Calculated properties

Within HSE12s, CaSc2In3 [P4/mmm] is found to have an electronic DOS in a window of about ±0.2 eV centered on the Fermi energy of 0.545 states/eV per atom.